Calculated properties

| Compound | Space group | System | Method | Quadrupole coupling eQVzz/h of ⁶⁹Ga [MHz] | Net spin on the atom (in its Voronoi cell) [electrons] |
|---|---|---|---|---|---|
| wurtzite gallium(III) nitride | P63mc | Be_Ga-Mg_Ga complex, charge -1, spin 1/2, about C1 symmetry, nucleus: Ga with 4 N at 1.94 to 1.96 Å, 3.43 Å from the atom with the most spin | DD-PBE0 on HSE06 geometries | -8.59 | -0.002 |